[SevenNet-0 (machine-learned potential)] monoclinic Ag2HgGeS3Te in Cm, +3% biaxial strain in the (001) plane (remark: without LO-TO splitting): highest zone-center phonon frequency = 311 cm⁻¹
[HSE] orthorhombic GeSi3 in Pmmn, -1.5% biaxial strain in the (001) plane: calculated smallest direct gap = 1.351 eV
[N12] rhombohedral SrNiAu2 in R3m: lowest optical phonon at the zone centre (negative if imaginary) = 60.70 cm⁻¹
[SCAN] tetragonal Mg2Ti2Pd in I4/mmm (remark: doubtful: it includes the strain energy of another functional's geometry): formation energy = -0.14 eV per atom